PBE0-D3(BJ) predicts that the gas-phase reaction Ni(CO)3(N2) → Ni(CO)3 + N2 has a length of the Ni-N bond to the dissociating ligand before dissociation of 1.919 angstrom, an overall Wiberg-Mayer bond order between the leaving ligand and the rest of the complex of 0.29, a relaxed bond stiffness (inverse compliance) of the bond being cleaved of 96 N/m, a total Bader charge of the departing ligand in the reactant complex of -0.10 e and a De to unrelaxed fragments of 65 kJ/mol.
PBE0-D3(BJ) predicts that the gas-phase reaction NiMe2(tmeda) → NiMe2 + tmeda (tmeda: tetramethylethylenediamine) has a length of the Ni-N bond to the dissociating ligand before dissociation of 2.069 angstrom, an overall Wiberg-Mayer bond order between the leaving ligand and the rest of the complex of 0.41, a total Bader charge of the departing ligand in the reactant complex of 0.18 e and a De to unrelaxed fragments of 294 kJ/mol.